DFT results

With DFT (PBEsol), we obtain for a (110) film of FeCo5Al4 (about 8 Å thick, with Ga for the outermost Al) a work function of 5.0 eV. With rMS-RPBEl, we obtain for a (101)-oriented surface of ZrBi (P4/nmm) (d_slab = 13.4 Å) a work function of 3.2 eV. Calculations on a (110)-oriented surface of ScNbRuRh (F-43m) (d_slab = 13.4 Å) with HSE06 hybrid DFT yield a work function of 4.4 eV. With optB86b-vdW, we obtain for a (100)-oriented surface of Ti2PdSi2 (P4/mbm) (d_slab = 12.4 Å) a work function of 3.9 eV.